Simulation summary

| formula | space group | theory | remark | energy of formation [eV per atom] |
|---|---|---|---|---|
| SrCaHfIrO6 | I-4 | PBE | doubtful: it includes the strain energy of another functional's geometry | -2.6 |